formula; system; method; remark; result
amorphous SiO2 surface model (OH coverage = 4.1 nm⁻²); band of the antisymmetric deformation of CH3 bonded to C (2 modes per cell) at the reacting site after the step O-H* + SiMe3(OEt) → O-SiMe2(OEt)* + CH4, cell area 1.5 nm²; rev-vdW-DF2; "such values missed their lab check in r2SCAN+rVV10; one small patch, and a learned potential made the glass; the product may have lower forms"; harmonic band position averaged over modes with intensities as weights 1425 cm^-1
bare ruthenium (0001) substrate; "band of the antisymmetric deformation of CH3 bonded to N (the lower in wavenumber of 2 such; 2 modes per cell) at the reacting site after the step SiMe3* → SiMe2* + Me* (earlier: SiMe3(NMe2) dissociates at its bond to NMe2), cell area 1.0 nm²"; rev-vdW-DF2; "such values missed their lab check in r2SCAN+rVV10; the product may have lower forms"; harmonic band position averaged over modes with intensities as weights 1345 cm^-1
hydroxylated wurtzite ZnO(0001), with 5.6 bridging OH per nm²; "band of the Zn-O stretch of OH bonded to Hf and Zn (mixed with the Zn-O stretch of O bonded to Hf and Zn; one mode per cell) at the reacting site after the step O-H* + HfCl4 → O-HfCl3* + HCl, 1.1 nm² cell"; r2SCAN+rVV10; "such values missed their lab check in r2SCAN+rVV10; the slab has an unscreened polarization field; the product may have lower forms"; "wave number (harmonic) 436 cm^-1; harmonic wavenumber ν̃ of the deuterated analogue (D instead of H) 424 cm^-1"
hexagonal La2O3; V_O–Si_La complex, charge +2, at a 6-fold site of O, C1 but nearly Cs symmetry, local vibrational mode: the 2nd highest of 4, mainly a stretch of O-Si; DFT-r2SCAN; its lab check passed, but had no case like this; "wave number within the harmonic approximation 851 cm^-1; harmonic frequency with the defect's ²⁸Si replaced by ³⁰Si 838 cm^-1; ¹⁸O-labelled mode wavenumber in the harmonic approximation (label replacing one ¹⁶O at 1.65 Å from the Si of the defect) 838 cm^-1"
(-111) facet of monoclinic HfO2 hydroxylated to 2.3 terminal and 2.3 bridging OH sites per nm²; "band of the rock of CH3 bonded to C (mixed with the twist of CH2 bonded to C and S; rock of CH2 bonded to C and S; one mode per cell) at the reacting site after the step OH* + EtSH → SEt* + H2O, cell area 1.3 nm²"; DFT-PBEsol; "such values missed their lab check in r2SCAN+rVV10; the product may have lower forms"; wave number (harmonic) 993 cm^-1
monoclinic Ga2O3; Li_i–Be_Ga complex, charge 0, at a 4-fold site of Ga, Cs symmetry, local vibrational mode: the highest of 2; HSE06 at r2SCAN's lattice; its lab check passed, but had no case like this; wave number within the harmonic approximation 983 cm^-1
rutile GeO2; H_i–V_O complex, charge +1, C2v symmetry, local vibrational mode: the highest of 3; PBEsol at r2SCAN's lattice; the H fills the vacancy; wave number within the harmonic approximation 1261 cm^-1
cubic GaAs; Te_As–Be_Ga complex, charge 0, C3v symmetry, local vibrational mode: the highest of 2, 2-fold degenerate; DFT-r2SCAN; -; "wave number within the harmonic approximation 499 cm^-1; harmonic mode frequency ω (64-site supercell, Brillouin zone sampled at one point) 509 cm^-1"
cubic AlAs; H_i–H_i complex, charge 0, nearly D2d symmetry, local vibrational mode: the 2nd highest of 3, mainly a rattling of the whole H2 molecule, 2-fold degenerate; PBEsol at r2SCAN's lattice; -; harmonic mode frequency ω (64-site supercell, Brillouin zone sampled at one point) 702 cm^-1
bare Mo(110); "band of the bend of SiH bonded to three Mo (the lower in wavenumber of 2 such; one mode per cell) at the reacting site before the step Cl* + SiH3* → SiH3Cl (earlier: SiH3Cl dissociates at its bond to Cl), 1.1 nm² cell"; DFT-PBEsol; such values missed their lab check in r2SCAN+rVV10; wave number (harmonic) 475 cm^-1
zincblende GaP; O_P center, charge +1, C3v symmetry, local vibrational mode: the highest of 2 found about its light atoms, 2-fold degenerate; PBEsol at r2SCAN's lattice; may lie within the host's longitudinal optical band; harmonic mode frequency ω (64-site supercell, Brillouin zone sampled at one point) 397 cm^-1
4H-SiC; Si_C–Ga_Si complex, 4H polytype, charge 0, Cs symmetry, local vibrational mode: the highest of 2, in a phonon gap; DFT-r2SCAN; its lab check passed, but had no case like this; "wave number within the harmonic approximation 675 cm^-1; harmonic frequency with the defect's ²⁸Si replaced by ³⁰Si 665 cm^-1"